Simulation summary

At the r²SCAN+rVV10 level, GeSe₂ (Fdd2, no. 43) shows a bulk modulus of 21 GPa.